scandium rhodium germanide (ScRh6Ge4) [P-6m2], (20-21) face by DFT-r2SCAN => surface formation energy 1.6 J/m^2